First-principles data

r²SCAN predicts that PtRh2Co (space group #119) has a volume of 13.6 A^3/atom.
GGA-PBEsol predicts that Ti2WNbC4 (space group #160) has a bulk modulus K of 308 GPa.
r²SCAN predicts that ordered AlAs0.25P0.75 (space group #38) has a directional harmonic mean hole mass ⟨1/m_h*⟩⁻¹ of 0.352 m_0.
GGA-PBEsol gives AlFeVMo (space group #99) an electronic density of states near the Fermi level (within about 0.2 eV) of 0.748 states/eV per atom, an average band velocity magnitude at E_F of 2.084 10⁵ m/s, a spin polarization near the Fermi level of -0.69 % and a highest spin magnetic moment among all atomic sites of 1.436 μB.